gas-phase ion-pair formation e⁻ + WCp(NO) → W(NO)⁺ + Cp⁻ + e⁻; PBE0-D3(BJ)//ωB97X-D3(BJ) (remark: not checked against measurements; a ground state's spin is unsure); thermochemical threshold E_th(0 K): 10.52 eV
electron-induced dipolar dissociation of gaseous MoF5(OH) into MoF5⁺ and OH⁻; ωB97M-V//ωB97X-D3(BJ) (remark: not checked against measurements); thermochemical threshold E_th(0 K): 11.17 eV
gas-phase dissociative ionization e⁻ + TiMeF3 → TiMeF2⁺ + F + 2 e⁻; CCSD(T)//ωB97X-D3(BJ) (remark: not checked against measurements); thermochemical threshold E_th(0 K): 14.47 eV
gas-phase fragmentation of SiH3(NSi2H6) into separated NSi2H6⁺ (isomerized) and SiH3⁻ ions by inelastic electron scattering; PBE0-D3(BJ)//ωB97X-D3(BJ) (remark: not checked against measurements); thermochemical threshold E_th(0 K): 9.00 eV
ion-pair dissociation of gaseous AsF into As⁺ and F⁻ by electron impact; PBE0-D3(BJ)//ωB97X-D3(BJ) (remark: not checked against measurements; an atom's spin-orbit lowering may be too small); thermochemical threshold E_th(0 K): 10.76 eV
gas-phase ion-pair formation e⁻ + Si(nBu)F2 → SiF2⁻ + nBu⁺ (rearranged) + e⁻; ωB97M-V//ωB97X-D3(BJ) (remark: not checked against measurements); thermochemical threshold E_th(0 K): 8.23 eV
gas-phase ion-pair formation e⁻ + InMe(OSiH3) → InMe⁺ + SiH3O⁻ + e⁻; ωB97M-V//ωB97X-D3(BJ) (remark: not checked against measurements); thermochemical threshold E_th(0 K): 6.96 eV
gas-phase H⁺ formation via e⁻ + NiH → Ni + H⁺ + 2e⁻; B2GP-PLYP-D3(BJ)//ωB97X-D3(BJ) (remark: not checked against measurements; the double hybrid and the other functionals disagree; spin-contaminated); thermochemical threshold E_th(0 K): 15.51 eV
gas-phase dissociative electron attachment e⁻ + AsMe2(NHMe) → AsMe(NHMe)⁻ + CH3; PBE0-D3(BJ)//ωB97X-D3(BJ) (remark: not checked against measurements); thermochemical threshold E_th(0 K): 2.01 eV
the gas-phase dissociative electron attachment e⁻ + PhNHMe → Ph + NHMe⁻, parent molecule: N-methylaniline; ωB97M-V//ωB97X-D3(BJ) (remark: not checked against measurements); thermochemical threshold E_th(0 K): 3.91 eV
gas-phase dissociative electron attachment e⁻ + AlMe2(OMe) → AlMe(OMe)⁻ + CH3; ωB97M-V//ωB97X-D3(BJ) (remark: not checked against measurements); thermochemical threshold E_th(0 K): 2.47 eV
gas-phase dissociative ionization e⁻ + Ni(C2Me2)(CO)2 → Ni(CO)2 + MeC≡CMe⁺ + 2 e⁻, C2Me2: 2-butyne; ωB97M-V//ωB97X-D3(BJ) (remark: not checked against measurements); thermochemical threshold E_th(0 K): 10.71 eV
electron-induced cleavage of a free GeCl(NH2) molecule into neutral GeCl, the NH2⁺ fragment ion and 2 outgoing electrons; B2GP-PLYP-D3(BJ)//ωB97X-D3(BJ) (remark: not checked against measurements); thermochemical threshold E_th(0 K): 14.84 eV
the gas-phase dissociative ionization e⁻ + Co(CO)(NO)(PH3) → Co(CO)(NO)⁺ + PH3 + 2 e⁻; r2SCAN-D4//ωB97X-D3(BJ) (remark: not checked against measurements); thermochemical threshold E_th(0 K): 9.25 eV
the gas-phase dissociative ionization e⁻ + CoCl2(NCMe) → CoCl2 + MeCN⁺ + 2 e⁻, NCMe: acetonitrile; ωB97M-V//ωB97X-D3(BJ) (remark: not checked against measurements); thermochemical threshold E_th(0 K): 12.71 eV
the gas-phase dissociative ionization e⁻ + ZrFCl3 → ZrFCl2 + Cl⁺ + 2 e⁻; r2SCAN-D4//ωB97X-D3(BJ) (remark: not checked against measurements); thermochemical threshold E_th(0 K): 18.02 eV